{"compound": "Ir(111) (clean surface)", "system": "surface Ir atom (bonded to 9 Ir, and to O of the adsorbate; 0.1 Å above the adsorbate-free surface's top heavy atom; one of 2 alike) beside the adsorbed product of the step MoO2Cl2 → MoO2Cl* + Cl*, areal coverage of 0.98 per square nanometer", "method": "r2SCAN on r2SCAN+rVV10 geometries", "remark": "the product may have lower forms", "Bader charge of Ir (ground state) [e]": 0.11, "Bader charge of Ir (with the core hole, counting its charge) [e]": -0.06}